DFT results

| formula | space group | system | theory | result |
|---|---|---|---|---|
| SnPbGe$_{2}$ | R3m, no. 160 | - | SCAN | density of states N(E) averaged over approximately E$_{F}$ ± 0.2 eV 0.125 states/eV per atom |
| FeCoNi | I4mm, no. 107 | - | DFT (LDA) | density of states N(E) averaged over approximately E$_{F}$ ± 0.2 eV 1.260 states/eV per atom; Fermi-surface average of v$_{F}$ 2.437 10⁵ m/s; spin polarization around the Fermi energy -64.97 %; maximum local spin moment 2.459 μ_B |
| WC (tungsten carbide) | Fm-3m, no. 225 | (110) in-plane biaxial strain of -1.5% | DFT (LDA) | density of states N(E) averaged over approximately E$_{F}$ ± 0.2 eV 0.513 states/eV per atom |
| CoPtAl$_{2}$ | Pmc2$_{1}$, no. 26 | - | DFT-PBE | density of states N(E) averaged over approximately E$_{F}$ ± 0.2 eV 0.576 states/eV per atom |
| VSn$_{2}$S$_{6}$ | P-3m1, no. 164 | - | DFT-PBE | density of states N(E) averaged over approximately E$_{F}$ ± 0.2 eV 0.298 states/eV per atom; spin polarization around the Fermi energy 85.64 %; maximum local spin moment 1.178 μ_B |
| CaIn$_{2}$ | P6$_{3}$/mmc, no. 194 | biaxially strained by +1.5% in the (10-10) plane, cell otherwise fixed | DFT-PBE | density of states N(E) averaged over approximately E$_{F}$ ± 0.2 eV 0.173 states/eV per atom |
| CoCuAl | Imma, no. 74 | - | DFT-r2SCAN | density of states N(E) averaged over approximately E$_{F}$ ± 0.2 eV 0.416 states/eV per atom; spin polarization around the Fermi energy 11.97 %; maximum local spin moment 1.325 μ_B |
| SrAl$_{2}$TaO$_{6}$ | P4/mmm, no. 123 | at 2 GPa | DFT-PBE | density of states N(E) averaged over approximately E$_{F}$ ± 0.2 eV 0.187 states/eV per atom |